Computed values

| Formula | Symmetry | Case | Functional | Remark | Depth of empty surface states below the conduction band minimum [eV] | Average surface stress (fxx + fyy)/2 (positive in tension) [N/m] |
|---|---|---|---|---|---|---|
| Ca2O(SO4) | C2/m | (20-1) surface, ending in 2 O over S | r²SCAN | - | 0.42 | 0.4 |
| CuBC4N4 | P-43m | (110) surface, ending in N over C | r²SCAN | - | 0.37 | -0.1 |
| (10-10) trigonal H3ISr2 surface | P-3m1, No. 164 | terminated by half a layer of HI, with SrH beneath | r²SCAN | - | 0.34 | 0.0 |
| BaSm2PtO5 | P4/mbm | (100) surface, ending in Sm over 2 O | r²SCAN | 4f levels left out | 0.74 | 0.5 |
| (010) orthorhombic ordered Cs0.75Na0.25Pb surface | Cmcm, No. 63 | Cs-terminated, with 2 Pb beneath | r²SCAN | - | 0.38 | -0.3 |
| BaZn2Si2O7 | Cmcm | (001) surface, ending in half a plane of Zn over 2 O | r²SCAN | - | 0.12 | 0.8 |
| (100) orthorhombic AgCl3Rb2 surface | Pnma, No. 62 | Rb-terminated, with Cl (out of AgCl), Rb, Cl, Ag (out of AgCl) and Cl beneath | r2SCAN+rVV10 | - | 0.22 | -0.1 |
| (10-1) monoclinic AsNSr2Zn surface | P21/m, No. 11 | As-terminated, with Sr beneath | r²SCAN | - | 0.48 | -0.7 |
| (110) tetragonal BeSb2Si surface | I-42d, No. 122 | Sb-terminated, with BeSi beneath | r2SCAN+rVV10 | - | 0.50 | 0.6 |
| (010) monoclinic CFeNa3O7P surface | P21/m, No. 11 | terminated by half a layer of Na, with O beneath | r2SCAN+U | - | 0.48 | 1.0 |
| (010) monoclinic O9P2Sr2V surface | Cc, No. 9 | terminated by 2 O, with Sr and P beneath | r2SCAN+U | - | 0.16 | 1.1 |
| (10-10) trigonal ordered Ge0.25Si0.75O2 surface | P3221, No. 154 | terminated by half a layer of Si, with 2 O beneath | r²SCAN | - | 0.42 | 3.9 |
| (0001) delafossite AgLuO2 surface | - | terminated by half a layer of Ag, with O beneath | r²SCAN | - | 1.17 | 0.4 |
| (10-11) trigonal Mg2N2Sr surface | P-3m1, No. 164 | Mg-terminated, with N beneath | r²SCAN | - | 0.90 | 1.8 |
| Mg2CdO3 | P-3m1 | (10-11) surface, ending in half a plane of Cd over O | r²SCAN | - | 0.71 | 2.0 |
| (110) beta-Mg2O7P2 surface | C2/m, No. 12 | terminated by 2 O, with Mg beneath | r²SCAN | - | 0.40 | 1.8 |